Task: estimate the r2SCAN+rVV10 result for Na4PoSe [P4/mmm, #123].
Answer: m* of holes parallel to the (001) plane 0.76 m0 and c-axis hole effective mass 32 m0

Task: estimate the r2SCAN+U result for CuFe3(PO4)4 [Pm].
Answer: effective mass of holes in the b direction 5.0 m0 and c-axis hole effective mass 5.3 m0

Q: What does DFT (r2SCAN) give for PbTeF6 [P21/c, #14]?
A: The hole effective mass at 4° from the normal to the ab plane is 1.9 m0, the effective mass of holes in the b direction is 2.2 m0 and the m_h* (4° from a) is 4.5 m0.

Q: What does r2SCAN+U+rVV10 give for Na2HgMnBr6 [R3, #146]?
A: The m* of holes parallel to the (001) plane is 1.3 m0 and the c-axis hole effective mass is 0.98 m0.

Q: What does r2SCAN+rVV10 give for Ba3TiAs4 [Pnma, #62]?
A: The m_h* (∥ a) is 0.81 m0, the effective mass of holes in the b direction is 0.86 m0 and the c-axis hole effective mass is 1.7 m0.

Task: estimate the r2SCAN+rVV10 result for Rb2TeSe2 [Cmc21].
Answer: c-axis hole effective mass 1.0 m0, m_h* (∥ a) 1.2 m0 and effective mass of holes in the b direction 2.0 m0

Q: What does r2SCAN+rVV10 give for N2O3 [P212121]?
A: The m_h* (∥ a) is 3.9 m0, the effective mass of holes in the b direction is 4.3 m0 and the c-axis hole effective mass is 20 m0.

Q: What does r2SCAN+rVV10 give for CsInP [C2/m, #12]?
A: The m_h* (7° from a) is 0.41 m0, the effective mass of holes in the b direction is 2.3 m0 and the hole effective mass at 7° from the normal to the ab plane is 4.9 m0.

Q: What does r2SCAN+rVV10 give for Rb2PdSe2 [Immm, #71]?
A: The m_h* (∥ a) is 0.73 m0, the effective mass of holes in the b direction is 1.8 m0 and the c-axis hole effective mass is 20 m0.

Q: What does DFT (r2SCAN) give for LaErS3 [Pnma, #62]?
A: The m_h* (∥ a) is 1.1 m0, the effective mass of holes in the b direction is 1.5 m0 and the c-axis hole effective mass is 2.7 m0.

Task: estimate the r2SCAN+rVV10 result for C12H9Br2O4P [Pc].
Answer: effective mass of holes in the b direction 2.1 m0 and effective mass of holes at 2° to the c-axis 11 m0

Q: What does DFT (r2SCAN) give for NaGaGe2O6 [C2/c, #15]?
A: The effective mass of holes in the b direction is 2.9 m0, the m_h* at 6° from [10−1] is 4.1 m0 and the m_h* at 28° from [101] is 5.4 m0.

Task: estimate the r2SCAN+rVV10 result for C20H24BrNO3 [P1, #1].
Answer: m_h* (∥ a) 1.7 m0

Task: estimate the r2SCAN+rVV10 result for C14H18N6 [P-1, #2].
Answer: m_h* (4° from a) 1.2 m0 and m_h* at 6° from [01−1] 11 m0

Task: estimate the DFT (r2SCAN) result for SrGeO3 [P21/c, #14].
Answer: effective mass of holes in the b direction 6.3 m0, m_h* (8° from a) 9.2 m0 and hole effective mass at 8° from the normal to the ab plane 18 m0

Task: estimate the r2SCAN+rVV10 result for K2NaPaBr8 [P2/m, #10].
Answer: m_h* at 6° from [10−1] 4.9 m0 and m_h* at 4° from [101] 48 m0

Task: estimate the r2SCAN+U result for BaLuCo4O7 [Cc, #9].
Answer: effective mass of holes at 6° to the c-axis 6.1 m0, effective mass of holes at 6° to the bc-plane normal 8.0 m0 and effective mass of holes in the b direction 19 m0

Q: What does r2SCAN+U give for KMnF6 [P-1, #2]?
A: The effective mass of holes at 10° to the c-axis is 3.1 m0, the effective mass of holes at 10° to the bc-plane normal is 19 m0 and the effective mass of holes at 8° to the ac-plane normal is 23 m0.

Task: estimate the DFT (r2SCAN) result for AgCdF6 [P-1, #2].
Answer: m_h* at 21° from [1−11] 2.3 m0, m_h* at 15° from [1−1−1] 7.2 m0 and m_h* at 3° from [11−1] 11 m0

Q: What does DFT (r2SCAN) give for ordered OsAs1.5P0.5 [Pm, #6]?
A: The m_h* (10° from a) is 0.80 m0, the effective mass of holes in the b direction is 1.2 m0 and the hole effective mass at 10° from the normal to the ab plane is 1.9 m0.

Task: estimate the r2SCAN+rVV10 result for Rb3SBr [Pnma, #62].
Answer: effective mass of holes in the b direction 3.3 m0 and m_h* (∥ a) 19 m0

Task: estimate the r2SCAN+rVV10 result for C22H10N8PtS8 [P-1, #2].
Answer: m_h* at 4° from [1−10] 1.6 m0 and m_h* (21° from a) 19 m0

Task: estimate the r2SCAN+rVV10 result for C12H12N2 [P-1, #2].
Answer: effective mass of holes at 7° to the c-axis 4.4 m0 and m_h* at 13° from [1−10] 27 m0

Task: estimate the r2SCAN+rVV10 result for PbHfBr6 [C2/m].
Answer: hole effective mass along [101] 0.33 m0, m_h* at 2° from [10−1] 1.0 m0 and effective mass of holes in the b direction 6.7 m0